- clean TiN(100) surface, full inhibitor layer of thiophene (bound by thiophene → C4H3S* + ½ H2), 1.78 nm² supercell, coverage of 3.9 molecules/nm²: r²SCAN+rVV10 (remark: its electronic state is in doubt; this layer may not form) mean interatomic distance of the S-Ti bonds to the surface 2.83 Å, mean interatomic distance of the C-Ti bonds to the surface 2.15 Å, average Bader charge on each molecule's largest adsorbed fragment -0.58 e, dipole moment change per cell with respect to the uninhibited surface (positive end outward = positive) -0.94 e Å
- thermal ALD of Mo3Si on Si-terminated Mo3Si(110) using MoBr4 and then SiH3N(CH3)2, doses: 10 Pa for 2 s then 100 Pa for 10 s, with 5 s purges: a mean-field microkinetic model on rev-vdW-DF2 (worse than guessing on published processes) (remark: this model missed its lab check; growth from the precursor alone may be false; some by-products' volatility is assumed; saturation is unsure, as dense layers rebuild the surface; self-limited growth, off the film's composition, with solid C favoured) net Mo gain per ALD cycle at a substrate temperature of 100 °C 5.1 atoms/nm², net Si gain per ALD cycle at a substrate temperature of 100 °C 10 atoms/nm², net Mo gain per ALD cycle at a substrate temperature of 200 °C 5.9 atoms/nm², net Si gain per ALD cycle at a substrate temperature of 200 °C 12 atoms/nm²
- reaction RhF* + H* → Rh* + HF* on Rh(111): harmonic transition-state theory on r²SCAN+rVV10//rev-vdW-DF2 (remark: the same calculation in rev-vdW-DF2 missed its lab check on barriers; the saddle is only one stage's, and another may be higher; DFT didn't follow the whole path; the slab's lower magnetic state isn't used) base-10 logarithm of the per-site forward rate constant in s⁻¹ at 200 °C and unit coverages 1.5, base-10 logarithm of the per-site forward rate constant in s⁻¹ at 300 °C and unit coverages 3.5, base-10 logarithm of the per-site forward rate constant in s⁻¹ at 400 °C and unit coverages 4.9, log10(k_rev/s⁻¹) at 300 °C, per site at unit coverages 11.1
- clean cubic TaN(100) in a distorted geometry, surface Ta atom (bonded to 5 N, and to F of the adsorbate; 0.5 Å below the adsorbate-free surface's top heavy atom) beside reacted HF (split into F (on Ta) and H (on Ta)), adsorption density 0.65 nm⁻²: r²SCAN ΔSCF on r²SCAN+rVV10 geometries (remark: its lab check passed, but had no case like this; the thin slab distorts; the surface is metastable, as it has a lower form; the slab is probably too thin, so it may be 0.4 eV off; its calibration, in a metal, may not carry over; other products may be lower) Ta 4f7/2 binding energy (referenced to the Fermi level, calibrated to one measured line) 24.35 eV
- InGaZnO4 [P2/m, monoclinic], O–Ga complex (O_i–Ga_Zn), ordered rows of Ga and Zn, defect charge -1, C1 point symmetry: PBEsol at r²SCAN's lattice (remark: further local modes may be missing) interatomic distance d_O–Ga from the defect O, averaged over 2 adjacent Ga atoms 1.811 Å
- InP, Re on the In site: r²SCAN+rVV10 with HSE06 band edges ZPL (e⁻ capture at q = +1) 0.87 eV, relaxation energy for electron capture in charge state +1 0.12 eV, mean energy of the phonons coupled to electron capture by a center of charge +1 24 meV, S (Huang–Rhys, lower bound) for e⁻ capture at q = +1 5.2, classical energy barrier to non-radiative electron capture by the defect in charge state +1 1.12 eV, FWHM at 300 K of the luminescence from electron capture by a centre of charge +1 0.19 eV
- gas-phase ion-pair formation e⁻ + Ru(PhEt)(cod) → Ru(PhEt)⁻ + cod⁺ + e⁻, PhEt: ethylbenzene, cod: 1,5-cyclooctadiene: PBE0-D3(BJ)//ωB97X-D3(BJ) (remark: not checked against measurements) thermodynamic energy threshold E_thr at 0 K 11.60 eV
- an adlayer of acac on Ru(10-11), 0.93 nm² cell, acac: acetylacetonate: r²SCAN+rVV10//rev-vdW-DF2 (remark: not checked against measurements; at best metastable in rev-vdW-DF2; a forced packing, past saturation) average formation energy ΔE_form per adsorbed species at 5.4 adsorbates/nm², with gaseous CH4, H2O and H2 as references 5.68 eV